Simulation summary

Ca3Cu4Zn4 (space group I-43m, No. 217) | r2SCAN meta-GGA | states at the Fermi level per eV per atom of its element (Ca 3d) 0.38 | states at the Fermi level per eV per atom of its element (Cu 3d) 0.070 | states at the Fermi level per eV per atom of its element (Zn 3d) 0.005
Hf6PdSe2 (space group P-62m, No. 189) | r2SCAN meta-GGA | interband ε2 (3 eV) 15 | interband ε2 (5 eV) 9.7
La3AsTe2 (space group Immm, No. 71) | r2SCAN+rVV10 | states at the Fermi level 0.49 per eV per atom
Y2PtAs2 (space group P63mc) | r2SCAN meta-GGA | states at the Fermi level 0.14 per eV per atom
Ti2Cr4Al3C3 (space group C2/c, No. 15) | r2SCAN meta-GGA | electrons per atom (filled shells, Ti 3d) 2.8 | band centre from the Fermi level (filled shells, Ti 3d) -2.66 eV | electrons per atom (filled shells, Cr 3d) 5.1 | band centre from the Fermi level (filled shells, Cr 3d) -2.60 eV | electrons per atom (filled shells, Al 3p) 2.3 | band centre from the Fermi level (filled shells, Al 3p) -3.48 eV
K3Rh(C2O4)2Cl2·4H2O (space group C2/m) | r2SCAN meta-GGA | mean Bader charge (K) 0.90 e | mean Bader charge (Rh) 1.30 e | mean Bader charge (H) 0.60 e | mean Bader charge (C) 1.72 e | mean Bader charge (O) -1.21 e | mean Bader charge (Cl) -0.59 e
Ti6NiS2 (space group P-62m, No. 189) | r2SCAN meta-GGA | calculated band gap 0.00 eV
Zr2SbAs (space group P63/mmc, No. 194) | r2SCAN meta-GGA | field gradient Vzz (Zr) -2.40 ×10²¹ V/m² | field gradient's asymmetry (Zr) 0.00 | quadrupole coupling size (Zr) 10.2 MHz | highest NQR line (Zr) 3.07 MHz | field gradient Vzz (Sb) -3.85 ×10²¹ V/m² | field gradient's asymmetry (Sb) 0.00
Cs2NiVS4 (space group C2/c, No. 15) | HSE06 hybrid DFT | sizes of the largest moments within atomic spheres (Ni) 0.97 μB | sizes of the largest moments within atomic spheres (V) 0.19 μB
LaVN2 (space group C2) | r2SCAN meta-GGA | largest spin moment within a sphere 1.06 μB
Ni2Rh2Zn3 (space group C2/m) | r2SCAN meta-GGA | bulk modulus 185 GPa
Sc2Pt2Ga3Si (space group Cm, No. 8) | r2SCAN meta-GGA | absorption of a small sphere in water (400 to 700 nm) 13 μm²/μm³ | absorption of a small sphere in water (700 to 1350 nm) 4.8 μm²/μm³